Calculated properties

| compound | case | theory | remark | result |
|---|---|---|---|---|
| adlayer of HfCp on Si-terminated HfSi(210) (axes b < c < a) | 2.14 nm² of surface per periodic cell | r²SCAN+rVV10//rev-vdW-DF2 | not checked against measurements; at best metastable in rev-vdW-DF2; a forced packing, past saturation | mean formation energy per adsorbate (5.6 per nm², against Hf(s), CH4(g) and H2(g)) 5.97 eV |
| an adlayer of atomic P on Rh(100) | 1.16 nm² cell | RPBE//rev-vdW-DF2 | - | mean formation energy per adsorbate (0.9 per nm², against PH3(g) and H2(g)) -2.50 eV; mean formation energy per adsorbate (2.6 per nm², against PH3(g) and H2(g)) -2.48 eV; mean formation energy per adsorbate (5.2 per nm², against PH3(g) and H2(g)) -2.39 eV; mean formation energy per adsorbate (6.0 per nm², against PH3(g) and H2(g)) -2.36 eV; mean formation energy per adsorbate (7.7 per nm², against PH3(g) and H2(g)) -2.08 eV; mean formation energy per adsorbate (8.6 per nm², against PH3(g) and H2(g)) -1.88 eV |